formula; space group; system; theory; remark; result
antiferrodistortive SrTiO₃; -; Co atom occupying a Ti lattice site, N↑ − N↓ equivalent to 1 μB at q = 0 and 2 μB at q = -1, higher-lying local minimum at q = -1; HSE; "the spin is unsure; a lower electronic state was found; depends on the cell's size; may include a distortion of the host itself"; "transition level above valence band (0/-1) 1.13 eV; transition level below conduction band (0/-1) 2.22 eV"
ordered Hf₀.₅Zr₀.₅O₂; Pc; Al atom occupying a Hf lattice site next to a F atom occupying an O lattice site, -2 charge state, polar o-phase, Hf and Zr ordered on alternate (001) planes, O site with O–Hf = 2.04–2.13 Å (×2) and O–Zr = 2.17 Å (×1); r²SCAN; "such values missed their lab check, which had only other elements; the frozen core may make Hf's shifts 10 to 20% too large"; "initial-state Hf 4f binding-energy shift from the perfect crystal (one atom 3.1 Å from the defect's centre) -0.01 eV; initial-state Hf 4f binding-energy shift from the perfect crystal (one atom 3.8 Å from the defect's centre) -0.42 eV; initial-state Hf 4f binding-energy shift from the perfect crystal (one atom 5.6 Å from the defect's centre) -0.60 eV"